Calculations on NiPt3Cu4 [Immm] with r²SCAN yield an EFG Vzz (Ni) of -5.62 ×10²¹ V/m², an EFG asymmetry parameter η at the Ni site of 0.13, a magnitude of e²qQ/h at the Ni site of 22.0 MHz and a maximum nickel nuclear quadrupole resonance (NQR) frequency of 11.0 MHz.